Computed values

r2SCAN gives Ag10InSn [C2/m] a shortest Sn–neighbor distance in the first coordination shell of 2.939 Å and a longest Sn bond length in the first coordination shell of 3.000 Å.